HSE06 on r2SCAN geometries predicts that an O atom (bonded to 1 In, 1 Ga and 1 Zn; 3.01 Å from the defect) at an O vacancy holding two H (charge 0; as two H on metals; the missing O was bonded to 1 In, 1 Ga and 1 Zn; nearest metals Ga at 1.9 Å, Zn at 2.3 Å, In at 2.5 Å, Ga at 2.8 Å and Ga at 3.1 Å) in amorphous-phase InGaZnO4 (remark: such values missed their lab check; a learned potential made the glass; includes a lasting rearrangement of the glass) has a ¹⁷O QCC (C_Q) of -3.62 MHz.